Simulation summary

γ-indium(II) selenide (#160)
functional: LDA
remark: doubtful: the gap is so narrow that the bands may be crossed or inverted
calculated lowest direct band-gap energy E_dir: 0.100 eV
measured: smallest direct gap 1.35 eV (rhombohedral)